Calculated properties

When Ag1 Al1 Cu1(010) (P21/m, No. 11) (slab thickness = 6.6 Å) is calculated with DFT (r2SCAN), the average nearest-neighbor distance is 2.630 Å, the distance between the top and bottom atomic planes of the slab is 4.640 Å and the closest atom–atom distance is 2.562 Å. We ran DFT (r2SCAN) on Ag2 Sn1(100) (I4/mmm, No. 139) (slab thickness = 5.5 Å) and found that its average nearest-neighbor distance is 2.836 Å, its distance between the top and bottom atomic planes of the slab is 3.572 Å and its closest atom–atom distance is 2.795 Å.